Calculated properties

crystal, symmetry, system, functional, remark, result
monoclinic HfO2, P21/c, "Ta on Hf's site next to interstitial N, charge +1, spin 1/2, about C1 symmetry, nucleus: O with 2 Hf at 2.07 Å and 1 Ta at 2.09 Å, 2.61 Å from the atom with the most spin", r2SCAN on HSE06 geometries, this charge is never the stable one, net spin on the atom (in its Voronoi cell) 0.029 electrons
"hydroxylated hexagonal La2O3(0001), with 10.0 OH per nm²", -, "etch step HCl(g) → Cl (on 2 La) + H (on 1 OH) (HCl splitting its H-Cl bond, starting over La and O), 1.20 nm² cell", RPBE//r2SCAN+rVV10, "not checked against measurements; the surface has many forms, and lower ones may exist; the surface is metastable, as it has a lower form", reaction energy (from the separated reactants to the product) -0.87 eV
bare AlN(10-10), -, "O atom (bonded to 3 Al of the surface) of reacted W(CO)6 (split into C6O5W (on Al and N) and O (on Al)), coverage 1.08 per nm²", r2SCAN+rVV10, other products may be lower, shortest bond length O-Al (to the surface) 1.79 Å; longest bond length O-Al (to the surface) 1.83 Å; height above the adsorbate-free surface's top heavy atom -0.2 Å
amorphous oxide of In and Ga in the atomic ratio 3:1, -, "O atom (bonded to 3 In; 3.17 Å from the defect) at an O vacancy holding one H (charge +1; as H on metal; the missing O was bonded to 3 In and 1 Ga; nearest metals In at 2.0 Å, In at 2.1 Å, Ga at 2.1 Å, In at 2.7 Å and Ga at 3.7 Å)", LAK on r2SCAN geometries, such values missed their lab check; a learned potential made the glass, quadrupole coupling C_Q of ¹⁷O 3.32 MHz
adsorbate-free Al (111) facet, -, "O atom (bonded to C, and to Al of the surface; one of 2 alike) of intact adsorbed CO2, θ = 0.91 nm⁻²", RPBE ΔSCF on r2SCAN+rVV10 geometries, "not checked against measurements; at best metastable, as a reacted form is lower", "core-level O 1s binding-energy shift (relative to O bonded to C in gaseous CO2, after adding the adsorbate-free surface's work function) -6.21 eV"
bare rutile TiO2(110), -, "ligand transfer O* + Hhfac → O-H* + hfac*, which hands hfac to a top Ti atom (originally bonded to 5 O), 1.15 nm² cell", rev-vdW-DF2//r2SCAN+rVV10, not checked against measurements; sensitive to the slab's thickness, activation barrier (from the adsorbed state) 0.19 eV; transition-state energy (relative to the separated reactants) -0.79 eV; reverse barrier 0.24 eV; overall barrier (largest rise from any state to a later one) 0.19 eV
H2* dissociation to 2 H* on Mo(110) pre-covered with 6.2 I atoms/nm², -, periodic surface cell of 1.12 square nanometres, rev-vdW-DF2, this method missed its lab check on clean surfaces' barriers, "activation barrier from the adsorbed reactant 0.06 eV; reverse activation barrier from the separately adsorbed products 1.08 eV; energy of the transition state relative to the gas-phase reactant -0.12 eV; energy of the transition state less that on the clean surface, both relative to the gas 0.22 eV"
germanium-I, -, "defect pair of substitutional Bi and substitutional C, defect charge -1, lattice constants taken from experiment", DFT (r2SCAN), such values missed their lab check; one k-point can split like atoms by about 0.3 eV, initial-state Ge 2p binding-energy shift from the perfect crystal (one atom 2.5 Å from the defect's centre) -0.03 eV; initial-state Ge 2p binding-energy shift from the perfect crystal (mean over 2 atoms 2.6 Å from the defect's centre) -0.04 eV; initial-state Ge 2p binding-energy shift from the perfect crystal (one atom 3.5 Å from the defect's centre) -0.25 eV; initial-state Ge 2p binding-energy shift from the perfect crystal (mean over 2 atoms 3.6 Å from the defect's centre) -0.36 eV; initial-state Ge 2p binding-energy shift from the perfect crystal (mean over 5 atoms 3.9 Å from the defect's centre) -0.06 eV; initial-state Ge 2p binding-energy shift from the perfect crystal (one atom 4.6 Å from the defect's centre) -0.27 eV